Computed values

AlAsO4 [F-43m] | r2SCAN meta-GGA (remark: without LO-TO splitting) | maximum zone-center phonon frequency (no LO-TO splitting) 1107 cm-1
CsGeSbI6 [P312] | HSE06 hybrid DFT | V/N 51.0 A^3/atom